| Crystal | Symmetry | System | Theory | Remark | Result |
|---|---|---|---|---|---|
| SrMgCu2Si2 | C2/m | - | HSE06 hybrid DFT | - | theoretical E<sub>gap</sub> 0.00 eV |
| Ca3Ag2F8 | P2/m | - | HSE06 hybrid DFT | - | minimum atomic pair distance r<sub>min</sub> 2.233 Å |
| Ga5Sb3Se3 | Pmm2 | - | r2SCAN meta-GGA | - | θ<sub>D</sub> from elastic constants 225.6 K |
| PtNi<sub>2</sub>(1 0 0) surface | C2/m | 11.6 Å thin film | DFT (PBEsol) | - | surface energy per unit area 2.56 J m-2 |
| Hf5AgSn3 | P63/mcm | - | r2SCAN+SOC | - | mean density of states in a window of roughly ±0.4 eV centred on E<sub>F</sub> 0.647 states/eV per atom |
| Y2Zn2In | P4/mbm | neutral C interstitial, 30-atom cell | HSE06 hybrid DFT | - | mean density of states in a window of roughly ±0.4 eV centred on E<sub>F</sub> 0.539 states/eV per atom |
| Au<sub>3</sub>Sb<sub>2</sub>(0 1 0) surface | Ibam | 22.7 Å thin film | DFT-LDA | - | mean density of states in a window of roughly ±0.2 eV centred on E<sub>F</sub> 0.441 states/eV per atom |
| La<sub>5</sub>Rh<sub>2</sub>Ge | Fmmm | substitutional As impurity at the Ge site, substitution level 1/4 | r2SCAN meta-GGA | - | mean density of states in a window of roughly ±0.4 eV centred on E<sub>F</sub> 0.843 states/eV per atom |
| barium nickelate | P6<sub>3</sub>mc | substitutional Ag impurity at the Ni site, substitution level 1/6 | PBEsol+SOC | - | theoretical maximum bandgap in the neighbourhood of the Fermi energy 0.383 eV; theoretical energy gap between occupied and unoccupied states 0.000 eV |
| Ca<sub>3</sub>Bi<sub>2</sub>Sb(10-10) surface | P6<sub>3</sub>/mcm | 21.5 Å thin film | SCAN+rVV10 | doubtful | work function 3.91 eV |
| InCrS3 | Cmc21 | - | PBEsol+SOC | - | maximum spin magnetic moment on a single atom 2.903 μB; max. abs. orbital moment on a single atom 0.024 μB |
| CuAl2-type Ta<sub>2</sub>Ni | I4/mcm | substitutional Ge impurity at the Ni site, substitution level 1/8 | DFT (PBEsol) | - | substitution energy E<sub>sub</sub> -0.53 eV |
| Au<sub>6</sub>CuAl<sub>2</sub> | Fmmm | substitutional Pb impurity at the Al site, substitution level 1/6 | SOGGA | - | mean density of states in a window of roughly ±0.4 eV centred on E<sub>F</sub> 0.309 states/eV per atom |
| ordered In<sub>0.25</sub>Al<sub>0.75</sub>Sb(0 1 0) surface | Cm | 11.1 Å thin film | PET-OMat-S (machine-learned potential) | - | surface energy per unit area 0.48 J m-2 |
| IrPdGe<sub>2</sub>(1 0 0) surface | Pmn2<sub>1</sub> | 7.3 Å thin film | DFT (PBEsol) | - | work function 4.72 eV |
| Ni2PtF8 | C2/m | (001) surface, 4.2 Å film | LDA+U | not the ground state | E<sub>vac</sub> − E<sub>VBM</sub> 7.66 eV |